Q: What does HLE17 give for Rh₇Nb (space group Fm3̄m)?
A: The density of states within about 0.4 eV of the Fermi level is 1.225 states/eV per atom.